crystal & symmetry & method & phonon-limited resistivity at 300 K [μΩ cm] \\
\hline
MoCoB & Pnma & r2SCAN & 40 \\
Li2RhAs & F-43m & r2SCAN & 40 \\
Na₂BaO & I4/mmm & PBEsol & 11 \\
ZrCuAl₄ & I4/mmm & r2SCAN & 14 \\
YCu2Zn & P63/mmc & r2SCAN & 24 \\
Ti₆AlC₄ & Cmcm & r2SCAN & 29 \\
SmPd₅Ag₄ & Cmmm & r2SCAN & 6 \\
Sc₅ZrN₆ & C2/m & r2SCAN & 11 \\